Computed values

(110)-oriented TaW surface in Fd-3m, 4.5 Å thin film | r2SCAN+SOC | specific surface energy: 2.99 J m-2
NbWMn4 in P-3m1, (10-10) surface, 12.2 Å film | PBEsol | computed E_gap: 0.00 eV
ordered LaTe0.75S0.25 in R-3m | PBEsol (remark: without LO-TO splitting) | highest-frequency Γ mode without LO–TO splitting: 255 cm-1
(110)-oriented Fe3AlSi2 surface in P4/mmm, 3.9 Å thin film | r2SCAN | specific surface energy: 1.78 J m-2
Zr2S3 in R-3, Sc dopant on a Zr site (site 2 of 3), 1 of 16 replaced | OFR2 | DOS near E_F (about ±0.4 eV): 0.435 states/eV per atom
MoPd2 in I4/mmm, In dopant on a Pd site, 1 of 18 replaced | HSE06 | energy of substitution: -0.22 eV
(110)-oriented Fe8Ir surface in I4/mmm, 12.1 Å thin film | r2SCAN | mean nearest-neighbor separation: 2.477 angstrom | vertical distance between the film's topmost and bottommost nuclei: 10.38 angstrom | closest atom–atom distance: 2.436 angstrom
(10-10)-oriented KRhTe2 surface in P-3m1, 10.6 Å thin film | PBEsol | CBM depth below vacuum: 3.81 eV
SrMg2Rh in R3m, neutral missing Rh atom, 32-site supercell | PBEsol | DOS near E_F (about ±0.4 eV): 0.536 states/eV per atom
CuZrBr6 in C2 | r2SCAN+D3(BJ) | unit-cell edge length a: 6.649 angstrom | b lattice parameter: 11.85 angstrom | c-axis lattice parameter: 6.456 angstrom
AlPt13Pd2 in Amm2, middle pair | HSE06 (remark: doubtful: it includes the strain energy of another functional's geometry) | energy change ΔE on forming the pair from isolated defects: 0.613 eV
(001)-oriented Mg5Rh6Cu surface in Immm, 19.4 Å thin film | PBEsol | DOS near E_F (about ±0.2 eV): 1.003 states/eV per atom
KNaTeBr6 in P312, neutral Li interstitial, 27-site supercell | HSE06 | computed largest gap near E_F: 2.676 eV | computed occupied-unoccupied gap: 0.000 eV | M_tot per cell: 1 μ_B | largest on-site spin moment: 0.146 μ_B
Cr3Ni in Pm-3n, Au substituting for Ni, 1 in 8 | PBEsol | energy of substitution: 1.10 eV
RuRhNiAl3 in P4mm | HSE06 | DOS near E_F (about ±0.4 eV): 0.182 states/eV per atom | Hill shear modulus: 116.8 GPa | VRH-averaged elastic modulus E: 293.8 GPa | second-order elastic constant C11: 345.0 GPa | second-order elastic constant C12: 143.3 GPa | second-order elastic constant C13: 114.3 GPa
In5Al2Sb7 in Cm, Cd substituting for In (site 1 of 5), 1 in 15 | PBEsol | energy of substitution: 0.41 eV